Calculated properties

AsNi2GaO6 (space group R3, No. 146), at the lattice parameters of SbNi2GaO6 by PBEsol+DMFT → largest long-lived d-shell local moment in the paramagnetic state 1.889 μB, largest instantaneous d-shell magnetic moment 1.921 μB